{"compound": "lithium orthogermanate", "space_group": "Cmcm", "system": "vacant Li site (VLi), 8g site at (0.15, 0.27, 0.25)", "method": "r2SCAN with HSE06 band edges", "remark": "further charges may be stable", "emission bandwidth at 300 K for electron capture by a center of charge 0 [eV]": 0.71}
{"compound": "calcite-type scandium borate", "system": "N atom occupying an O lattice site (NO)", "method": "r2SCAN with HSE06 band edges", "remark": "further charges may be stable", "emission bandwidth at 300 K for electron capture by a center of charge 0 [eV]": 0.79}
{"compound": "sodium zinc phosphate", "space_group": "P21/c", "system": "Mg atom occupying a Na lattice site (MgNa)", "method": "r2SCAN with HSE06 band edges", "remark": "further charges may be stable", "emission linewidth at 300 K for hole capture by the 0 charge state [eV]": 0.96}
{"compound": "NaRhZrO4", "space_group": "Imma", "system": "vacant Zr site (VZr)", "method": "r2SCAN with HSE06 band edges", "emission linewidth at 300 K for hole capture by the -3 charge state [eV]": 0.43}